First-principles data

rMGGAC run on Mg₅SSeTe₃ (R3m) finished: calculated band-gap energy = 3.01 eV
GGA-PBEsol run on lutetium iron silicide LuFeSi (P4/nmm) finished: mean density of states in a window of roughly ±0.2 eV centred on EF = 0.857 states/eV per atom, modulus of rigidity (Hill average) = 66.54 GPa, VRH Young's modulus = 167.9 GPa, C11 = 220.8 GPa, C12 = 62.62 GPa, C13 = 82.32 GPa
MACE-MPA-0 (machine-learned potential) run on Co2NiCuAl4 (Pmm2) (remark: without LO-TO splitting) finished: ω_max(Γ) = 347 1/cm
r²SCAN run on Ca-Zn-Cu-In compound Ca₄ZnCu₅In₂ (Amm2), with the lattice vectors of Ca₄ZnCu₅Al₂ finished: mean density of states in a window of roughly ±0.4 eV centred on EF = 0.416 states/eV per atom
PET-OMat-S (machine-learned potential) run on calcium nickel phosphide Ca₂Ni₃P (R3̄m) finished: ΔEf = -0.43 eV atom⁻¹
HSE run on strontium titanium platinum oxide Sr₂TiPtO₆ (P4/mbm) finished: calculated band-gap energy = 1.96 eV
HSE run on magnesium indium oxide MgIn₂O₄ (Cmce) finished: atomic volume = 12.3 Å³/atom
HISS+SOC run on Ag2NiAu (P4/mmm), at 3 GPa finished: mean carrier speed at the Fermi energy = 8.610 10⁵ m/s